First-principles data

- Pt4GeSi3 (space group R3m): DFT (PBEsol) calculated density 12.96 g/cm3, mean nearest-neighbour distance 2.492 Å, a-axis length 6.957 Å, unit-cell edge length c 8.593 Å, mean bond length between the Pt site and its 13 nearest neighbours 2.938 Å
- SrHfC4 (space group C2/m): DFT (PBEsol) calculated density 6.484 g/cm3, mean nearest-neighbour distance 1.688 Å, a-axis length 7.304 Å, unit-cell parameter b 3.513 Å, unit-cell edge length c 7.097 Å, conventional unit-cell parameter β 117.9 degrees
- cubic GaAu<sub>2</sub>Ag (space group F-43m, cubic): DFT (PBEsol) calculated density 14.19 g/cm3, mean nearest-neighbour distance 2.790 Å, a-axis length 6.443 Å, mean bond length between the Ga site and its 8 nearest neighbours 2.790 Å
- orthorhombic Nb<sub>3</sub>TiO<sub>8</sub> (space group Immm, orthorhombic): DFT (r2SCAN) calculated density 5.493 g/cm3, mean nearest-neighbour distance 1.978 Å, a-axis length 5.941 Å, unit-cell parameter b 6.728 Å, unit-cell edge length c 6.876 Å, mean bond length between the Ti site and its 6 nearest neighbours 1.970 Å